DFT results

Within HSE06, orthorhombic CaO4Tl2 [Cmcm] is found to have a calculated widest gap in the density of states around E_F of 1.033 eV and a calculated gap between the highest occupied and lowest unoccupied levels of 1.033 eV.
the (10-11) rhombohedral Co6V7 surface [R-3m] (11.9 Å thick) was studied in r2SCAN, where its N(E) within ~0.2 eV of E_F equals 1.328 states/eV per atom.
Within PBEsol, tetragonal AlGe2Pt7 [I4/mmm] is found to have a bulk modulus K of 220 GPa.
triclinic Cu5O13Sc5 [P1] was studied in PBEsol+DMFT, where its long-time d-shell moment in the paramagnet (maximum over sites) equals 0.774 Bohr magnetons and its largest instantaneous d-shell magnetic moment equals 0.946 Bohr magnetons.
Within r2SCAN+SOC, the point defect Mo_W in trigonal HW [P-3m1] (1/18 substitution) is found to have a N(E) within ~0.4 eV of E_F of 0.343 states/eV per atom.
Within HSE06, the (110) cubic AlIrMnNb surface [F-43m] (10.7 Å thick) (remark: doubtful) is found to have a calculated electronic band gap of 0.36 eV.
The point defect Mo_Ta in tetragonal HfSeTa [P4/nmm] (1/8 substitution) was studied in HSE06+D3(BJ), where its N(E) within ~0.4 eV of E_F equals 0.377 states/eV per atom.
The point defect B_C in γ-CMo [P-6m2] (1/18 substitution) was studied in r2SCAN, where its substitution energy equals 0.73 eV.
Within r2SCAN, the point defect v_Hf^{×} (next to 3 C and 3 N) in trigonal CHf2N5Nb4 [P3m1] (supercell of 48 atoms) is found to have a mean radial displacement of the defect's first coordination shell (positive outward) of 0.059 Å and a maximum displacement of a host atom from its unrelaxed position of 0.081 Å.
triclinic Ga2Mg5Rh4 [P-1] was studied in r2SCAN, where its N(E) within ~0.4 eV of E_F equals 0.255 states/eV per atom.
the (100) tetragonal CdSSe4Zn4 surface [I-4m2] (4.0 Å thick) was studied in PET-MAD-S 1.6 (machine-learned potential), where its surface energy γ equals 0.36 J/m2.
Within r2SCAN, the (100) surface of BaCuSi [P4/nmm] (6.2 Å film) is found to have a calculated electronic band gap of 0.00 eV.
the (100) beta-BiFeO3 surface (8.3 Å thick) was studied in PBEsol (remark: not the ground state; doubtful), where its electron work function equals 4.42 eV. In the lab, BiFeO3 (R3c) shows a work function of 4.8 eV.
tetragonal Ge2MnPt7 [I4/mmm] was studied in PBEsol (remark: without LO-TO splitting), where its highest Γ-point phonon frequency equals 259 1/cm.
Within HSE06, the point defect Va_V^{×} in rhombohedral NiTa2V3 [R-3m] (24-atom simulation cell, with respect to the elemental phases) (remark: doubtful: it includes the strain energy of another functional's geometry) is found to have a ΔE_f of 2.47 eV.
InNbO4 [P2/c] was studied in B3LYP, where its calculated widest gap in the density of states around E_F equals 5.163 eV and its calculated gap between the highest occupied and lowest unoccupied levels equals 5.163 eV.
The point defect Hf_Ti (11-fold site) in trigonal GeSi2Ti6 [P31m] (1/18 substitution) was studied in AM05, where its N(E) within ~0.4 eV of E_F equals 0.709 states/eV per atom.
A (110) film of Zr2NbIn (about 12 Å thick, with Pb for the outermost In) was studied in HSE06, where its calculated electronic band gap equals 0.00 eV.
Within PET-OMAD-S (machine-learned potential), monoclinic HfNbSi2TaW [Cm] is found to have an elastic Debye temperature θ_D of 351.8 K.
the (11-20) rhombohedral BrCuO2 surface [R-3m] (7.9 Å thick) was studied in HISS, where its magnetic moment equals 0.30 μ_B/atom.
The point defect v_Bi^{×} (next to 4 Bi, 4 Ca and 4 Sn) in orthorhombic Bi2CaSn2 [Cmcm] (30-atom simulation cell, with respect to the elemental phases) was studied in PET-OMAD-S (machine-learned potential) (remark: doubtful: it relaxed to a cell whose proportions differ from the given one's by over 8%), where its ΔE_f equals 0.81 eV.
Within HSE06, the point defect Tl_Hg in tetragonal AgGaHg2Te4 [I-42m] (1/8 substitution) is found to have a calculated widest gap in the density of states around E_F of 0.220 eV.
The (100) surface of K2CdSnS4 [I-4] (18.1 Å film) was studied in r2SCAN, where its E_vac − E_CBM equals 3.81 eV.
Within PBEsol, a freestanding sheet of ordered W0.6Mo0.4S2 is found to have an E_vac − E_CBM of 3.99 eV.
tetragonal GaSe2Tl [I4/mcm] was studied in SevenNet-0 (machine-learned potential), where its formation energy from the elements equals -0.58 eV per atom.
Within mBEEF, the (11-20) hexagonal ordered Hf0.5Ti0.5N surface [P63/mmc] (7.7 Å thick) is found to have a N(E) within ~0.2 eV of E_F of 0.375 states/eV per atom.
Within r2SCAN+D3(BJ), InGa3S4 [Cm] (remark: doubtful: it includes the strain energy of another functional's geometry) is found to have an E_mix (ref. GaS and InS, both P63/mmc) of 21.29 meV per atom.
Within LDA, orthorhombic LaLu2O6Y [Pmn21] (remark: doubtful: it includes the strain energy of another functional's geometry) is found to have an E_mix (ref. LaLuO3 and YLuO3, both Pnma) of 4.162 meV per atom.
cubic Ni7V [Fm-3m] was studied in SOGGA, where its N(E) within ~0.4 eV of E_F equals 1.419 states/eV per atom, its near-E_F spin polarization equals -17.06 % and its highest spin magnetic moment among all atomic sites equals 0.490 Bohr magnetons.
Ga2AlBAs4 [R3m] was studied in SevenNet-0 (machine-learned potential), where its G_Hill equals 28.90 GPa, its Young's modulus (Voigt–Reuss–Hill average) equals 75.66 GPa, its elastic modulus C11 equals 104.2 GPa, its elastic modulus C12 equals 46.37 GPa, its elastic modulus C13 equals 40.72 GPa and its elastic modulus C33 equals 132.4 GPa.
Within r2SCAN, a freestanding sheet of tetragonal BiTi [P4/nmm] (3L) is found to have a N(E) within ~0.2 eV of E_F of 0.693 states/eV per atom.
The point defect v_Sb^{×} (site 2 of 5) in rhombohedral As2Ga2In5Sb5 [R3m] (42-atom simulation cell, with respect to the elemental phases) was studied in r2SCAN, where its ΔE_f equals 2.81 eV.